Calculated properties

r²SCAN+rVV10 predicts that a Pca2_1 ZrO2 (001) slab in vacuum (2 cation layers) (polar along c, added OH⁻/H⁺ ion pairs at 1 per 27 Å² cell, anion on the positive face and cation on the negative) (remark: not checked against measurements; it may have no barrier to the lower form; only metastable) has a spacing between cation layers 1 and 2 (counted from the polarization's positive face) of 2.387 Å. r²SCAN+rVV10 predicts that a free-standing (100) film of 6 cation layers cut from monoclinic (P21/c) Hf0.5Zr0.5O2 (Hf and Zr in alternate planes, with 2 × (O added as a peroxide) on each face per 27 Å² cell) (remark: not checked against measurements) has a spacing between cation layers 1 and 2 (counted from the surface, mean of both faces) of 2.306 Å, a spacing between cation layers 2 and 3 (counted from the surface, mean of both faces) of 2.793 Å and a spacing between cation layers 3 and 4 (counted from the surface, mean of both faces) of 2.256 Å.